optB88-vdW gives MnCoAl$_2$ (space group P4/mmm) (under biaxial strain of +2.4% in the (110) plane, other dimensions fixed) a density of states within about 0.2 eV of the Fermi level of 0.714 states/eV per atom, a mean Fermi velocity of 2.795 10⁵ m/s, a spin polarisation near the Fermi level of -65.65 % and a largest spin moment on one atom of 1.629 μB.

DFT-LDA gives PdPt$_2$NiSi$_4$ (space group Pm) (keeping the CoPt$_2$NiSi$_4$ lattice) a density of states within about 0.2 eV of the Fermi level of 0.280 states/eV per atom.

PBE+D3(BJ) predicts that CuAlTe2 (space group Amm2) has a density of states within about 0.2 eV of the Fermi level of 0.243 states/eV per atom and a mean Fermi velocity of 8.676 10⁵ m/s.

SCAN predicts that LiGe (space group Immm) has a density of states within about 0.2 eV of the Fermi level of 0.162 states/eV per atom and a mean Fermi velocity of 6.702 10⁵ m/s.

revPBE predicts that TiAl (space group C2/m) has a density of states within about 0.2 eV of the Fermi level of 0.641 states/eV per atom.

DFT-LDA predicts that WPBr (space group P-6m2) has a density of states within about 0.2 eV of the Fermi level of 0.788 states/eV per atom.

rev-vdW-DF2 gives LaTaP$_2$I$_2$ (space group R-3m) (remark: doubtful) a density of states within about 0.2 eV of the Fermi level of 0.333 states/eV per atom.

r²SCAN predicts that CoB (space group Pnma) (at a pressure of 20 GPa) (remark: doubtful) has a density of states within about 0.2 eV of the Fermi level of 0.141 states/eV per atom.

LDA+SOC predicts that WP (space group P-6m2) (keeping the NbP lattice) has a density of states within about 0.2 eV of the Fermi level of 0.436 states/eV per atom and a mean Fermi velocity of 6.056 10⁵ m/s.

DFT-LDA gives WNbSe$_3$Te (space group P3m1) (under biaxial strain of +3% in the (0001) plane) a density of states within about 0.2 eV of the Fermi level of 0.520 states/eV per atom.

revPBE predicts that CuSn$_4$ (space group I4/mmm) has a density of states within about 0.2 eV of the Fermi level of 0.456 states/eV per atom.

GGA-PBE gives WNi$_2$ (space group I4/mmm) a density of states within about 0.2 eV of the Fermi level of 0.646 states/eV per atom and a mean Fermi velocity of 1.743 10⁵ m/s.

GGA-PBEsol predicts that AuCu$_3$Ge$_4$ (space group P2/m) (under uniaxial strain of -1.5% in the [100] direction) has a density of states within about 0.2 eV of the Fermi level of 0.337 states/eV per atom, an energy relative to the unstrained cell of 1.991 meV/atom and a uniaxial stress, positive in tension of -2.519 GPa.

GGA-PBE predicts that Cr$_3$Te$_2$Se (space group P-6m2) has a density of states within about 0.2 eV of the Fermi level of 0.364 states/eV per atom, a spin polarisation near the Fermi level of 79.70 % and a largest spin moment on one atom of 4.264 μB.

GGA-PBEsol gives WZrC$_2$ (space group R-3m) a density of states within about 0.2 eV of the Fermi level of 0.283 states/eV per atom and a mean Fermi velocity of 6.063 10⁵ m/s.

WC gives orthorhombic PtSi (at a pressure of 12 GPa) a density of states within about 0.2 eV of the Fermi level of 0.221 states/eV per atom.

GGA-PBEsol predicts that MoSi$_4$C$_5$ (space group P3m1) (under uniaxial strain of +1.6% in the [11-20] direction) has a density of states within about 0.2 eV of the Fermi level of 0.162 states/eV per atom, an energy relative to the unstrained cell of 2.892 meV/atom and a uniaxial stress, positive in tension of 5.867 GPa.

r²SCAN gives Ta$_2$NbC$_3$ (space group P-6) (keeping the Ta$_2$NbN$_3$ lattice) a density of states within about 0.2 eV of the Fermi level of 0.635 states/eV per atom.

MS2 gives α-Rh$_2$As a density of states within about 0.2 eV of the Fermi level of 0.338 states/eV per atom and a mean Fermi velocity of 8.302 10⁵ m/s.

r²SCAN gives TiVMoN$_3$ (space group P3m1) (at a pressure of 4.5 GPa) a density of states within about 0.2 eV of the Fermi level of 0.495 states/eV per atom.

r²SCAN predicts that NbMoRu$_6$ (space group P4/mmm) has a density of states within about 0.2 eV of the Fermi level of 0.989 states/eV per atom.

GGA-PBEsol predicts that Pt3NiGeSi3 (space group Pm) (+2% uniaxial strain along [001]) has a density of states within about 0.2 eV of the Fermi level of 0.299 states/eV per atom, an energy relative to the unstrained cell of 3.169 meV/atom and a uniaxial stress, positive in tension of 3.450 GPa.

r2SCAN+D3(BJ) gives TiMoS$_4$ (space group P-6m2) (remark: doubtful) a density of states within about 0.2 eV of the Fermi level of 0.145 states/eV per atom.

Experiment gives Al (Fm-3m) a shear modulus of 25.5 GPa (polycrystal, 293 K), a Young's modulus of 69 GPa (293 K), a C11 of 106.9 GPa (fcc, single crystal) and a C12 of 62.2 GPa (single crystal, 293 K, isothermal). GGA-PBE predicts that α-Al has a density of states within about 0.2 eV of the Fermi level of 0.391 states/eV per atom, a mean Fermi velocity of 14.99 10⁵ m/s, a shear modulus (Hill average) of 33.40 GPa, a Young's modulus (Hill average) of 87.95 GPa, an elastic constant C11 of 117.1 GPa and an elastic constant C12 of 61.45 GPa.

GGA-PBE gives CuFeOS (space group P3m1) (on the lattice of CuFeOSe) a density of states within about 0.2 eV of the Fermi level of 0.690 states/eV per atom, a mean Fermi velocity of 1.634 10⁵ m/s, a spin polarisation near the Fermi level of -48.68 % and a largest spin moment on one atom of 3.387 μB.

GGA-PBE predicts that ordered Mo$_{0.5}$W$_{0.5}$N (space group P-3m1) has a density of states within about 0.2 eV of the Fermi level of 0.450 states/eV per atom and a mean Fermi velocity of 7.200 10⁵ m/s.

LAK predicts that Pd$_2$PtNi$_5$ (space group P4/mmm) has a density of states within about 0.2 eV of the Fermi level of 1.037 states/eV per atom, a spin polarisation near the Fermi level of -75.88 % and a largest spin moment on one atom of 0.968 μB.

Measurements on Mn3Ga (I4/mmm) find an ordered moment of 3.29 μB (D0_22, for Mn, 2b site, total magnitude, tilted 21 deg from c-axis, neutron diffraction). GGA-PBEsol gives D022 Mn3Ga (space group I4/mmm) a density of states within about 0.2 eV of the Fermi level of 0.870 states/eV per atom, a mean Fermi velocity of 2.807 10⁵ m/s, a spin polarisation near the Fermi level of -49.27 % and a largest spin moment on one atom of 2.490 μB.

r²SCAN gives Rb (space group Im-3m) a density of states within about 0.2 eV of the Fermi level of 0.826 states/eV per atom and a mean Fermi velocity of 8.178 10⁵ m/s.

r²SCAN gives SrCd2S3 (space group Cmmm) a density of states within about 0.2 eV of the Fermi level of 0.077 states/eV per atom.

r²SCAN predicts that Al$_2$NP (space group P4/mmm) has a density of states within about 0.2 eV of the Fermi level of 0.086 states/eV per atom.

LDA (VWN) predicts that TaCu (space group P-6m2) has a density of states within about 0.2 eV of the Fermi level of 0.647 states/eV per atom and a mean Fermi velocity of 4.808 10⁵ m/s.